[rev-vdW-DF2 on r2SCAN+rVV10 geometries] boron-doped amorphous silica (4 B per 15 Si, Si30B8O72 supercell), reaction B-O + HCl → B-Cl + H-O of one molecule with one B-O bond, one site chosen for a low-lying TS, bond length 1.37 Å, attacked B neighbors: 3 O, leaving O neighbors: 1 B + 1 Si, B–O–Si angle: 130° (remark: not checked against measurements; the glass is a bond-switching model): pre-reaction complex (PRC) formation energy from the free gas molecule and the empty glass host = -0.46 eV
[PBE0-D3(BJ) on r2SCAN+rVV10 geometries] a-SrTiO3, reaction Ti-O + H2 → Ti-H + H-O of one molecule with one Ti-O bond, at one 1.84 Å bond picked for a low product, with the attacked Ti bonded to 5 O, and the leaving O to 1 Ti and 4 Sr at angles of 89°, 95°, 105° and 159° to the bond (remark: not checked against measurements; a learned potential made the glass; other bonds change too; the search is unsure in glasses with a metal): pre-reaction complex (PRC) formation energy from the free gas molecule and the empty glass host = 0.20 eV